DFT (PBEsol) gives a neutral interstitial hydrogen atom (H_{i}) in Al6 N5 P1 (space group P3m1) (periodic cell with 36 atoms) (remark: doubtful) a N(E) within ~0.4 eV of EF of 0.089 states/eV per atom.
DFT (PBE) gives Ge4 Pb1 Pd8 Sn3 (space group Cm) a N(E) within ~0.4 eV of EF of 0.321 states/eV per atom and a mixing enthalpy with respect to Pmn21 Pd2SnGe and Pmn21 Pd2PbGe of 3.048 meV/atom.
DFT (PBE) predicts that a neutral tantalum vacancy defect (Vac_{Ta}) in N3 Ta1 W2 (space group P-6m2) (periodic cell with 24 atoms) has a N(E) within ~0.4 eV of EF of 0.319 states/eV per atom.
DFT (PBE) gives a chlorine atom occupying a nitrogen lattice site (Cl_{N}) (site 3 of 3) in C1 N3 Zr6 (space group R3) (1 out of 12) a N(E) within ~0.4 eV of EF of 0.510 states/eV per atom.
DFT (PBE) gives the (010) facet of RhSi (rhodium silicide) (space group P21/c) (t_film = 9.2 Å) a N(E) within ~0.4 eV of EF of 0.338 states/eV per atom.
GFN1-xTB (tight binding) predicts that a substitutional indium atom (In_{Ge}) in diamond-cubic germanium (1 out of 32) has a N(E) within ~0.4 eV of EF of 0.118 states/eV per atom.
r²SCAN+D3(BJ)-ATM+SOC predicts that a neutral Si vacancy (site 4 of 6) in HfZrTi2Si8 (space group Amm2) (36-atom cell) has a N(E) within ~0.4 eV of EF of 0.267 states/eV per atom.
vdW-DF gives 6R-TaS2 (space group R3m) a N(E) within ~0.4 eV of EF of 0.542 states/eV per atom.
r2SCAN meta-GGA gives Ta5NbN3 (space group Cm) a N(E) within ~0.4 eV of EF of 0.354 states/eV per atom.
DFT (PBEsol) gives Nb1 Ta3 (space group Fm-3m) a N(E) within ~0.4 eV of EF of 1.289 states/eV per atom.
revPBE gives a neutral interstitial carbon atom (C_{i}) in Al1 Co2 Fe3 (space group P4/mmm) (periodic cell with 24 atoms) a N(E) within ~0.4 eV of EF of 0.846 states/eV per atom, a spin polarization ratio near the Fermi energy of -51.43 %, a total magnetic moment per cell of 38.17 μ_B and a maximum site-projected spin moment of 2.624 μ_B.
DFT (PBEsol) predicts that a zinc atom occupying an aluminum lattice site (Zn_{Al}) (site 2 of 3) in Al7 Cu1 Ru8 (space group I4/mmm) (1 out of 14) has a N(E) within ~0.4 eV of EF of 0.850 states/eV per atom.
r2SCAN meta-GGA predicts that Ge1 Pd1 Pt7 Si7 (space group Pm) has a N(E) within ~0.4 eV of EF of 0.251 states/eV per atom.
DFT (PBEsol) gives Pd4TeSe7 (space group R3) a N(E) within ~0.4 eV of EF of 0.562 states/eV per atom and a mixing enthalpy with respect to Pa-3 PdTe2 and Pa-3 PdSe2 of 7.840 meV/atom.
DFT (PBEsol) predicts that B1 Co1 Ni1 (space group Ima2) has a N(E) within ~0.4 eV of EF of 1.106 states/eV per atom, a spin polarization ratio near the Fermi energy of -15.76 % and a maximum site-projected spin moment of 0.273 μ_B.
DFT (PBEsol) gives a neutral sulfur vacancy defect (Vac_{S}) in Cd3 S1 Se2 (space group P-3m1) (periodic cell with 24 atoms) a N(E) within ~0.4 eV of EF of 0.144 states/eV per atom.